First-principles data

The (100) surface of TiSnSb [Fddd] (8.2 Å film) was studied in DFT-r2SCAN, where its work function equals 4.27 eV.

Mg2ZnCd2HgTe6 [Cm] was studied in PET-OMat-S+D3(BJ) (machine-learned potential), where its volume equals 33.1 Å³/atom.

Nb substituting for Np in YNpSb2 [P4/mmm] (1 in 8) was studied in DFT-PBEsol (remark: doubtful), where its net spin moment of the cell equals 27.82 μB.

Within DFT-PBEsol, the (100) facet of FeCo5Ni12 intermetallic [Cmmm] (t_film = 10.4 Å) is found to have a density of states within about 0.2 eV of the Fermi level of 1.135 states/eV per atom, a spin polarisation near the Fermi level of -76.02 % and a largest spin moment on one atom of 2.615 μB.

Within DFT-PBEsol, a thin (11-20)-oriented layer of La6Co2Pd intermetallic (~14 Å slab cut parallel to the {10-10} planes of the hexagonal parent structure) is found to have a density of states within about 0.2 eV of the Fermi level of 1.170 states/eV per atom.

Within DFT (LDA), a neutral Te vacancy (next to 3 Sb) in ScSbSeTe2 [C2/m] (30-atom cell) is found to have a density of states within about 0.4 eV of the Fermi level of 0.222 states/eV per atom.

Within DFT-r2SCAN, V substituting for Ga in Ti2GaC MAX phase [P63/mmc] (25% V) is found to have a density of states within about 0.4 eV of the Fermi level of 0.519 states/eV per atom.

Within DFT (LDA), a B_i^{0} center in Mg3BN3 [P4/mmm] (simulation box of 56 atoms) is found to have a net spin moment of the cell of 0.927 μB and a largest spin moment on one atom of 0.133 μB.

Within PET-OMat-S (machine-learned potential), an Y_Ca center in calcium magnesium palladium antimonide Ca2MgPd3Sb4 [P-4m2] (1/8 substitution) is found to have a substitution energy of 0.04 eV.

The (001) facet of rhodium niobium oxide RhNbO4 [P2/c] (t_film = 7.7 Å) was studied in DFT-HSE06, where its mean distance to the nearest neighbour equals 1.902 Å, its distance between the film's outermost nuclei equals 6.781 Å and its shortest distance between two atoms equals 1.813 Å.

The (10-10) facet of TaMo5 intermetallic [P-3m1] (t_film = 15.5 Å) was studied in DFT-HSE06 (remark: doubtful), where its density of states within about 0.2 eV of the Fermi level equals 0.513 states/eV per atom.

A V_Ca^{0} center (next to 2 Au and 14 Zn) in Ca3Au2Zn9 intermetallic [C2/m] (28-atom supercell, elemental reference states) was studied in r2SCAN+SOC, where its formation energy equals 2.59 eV.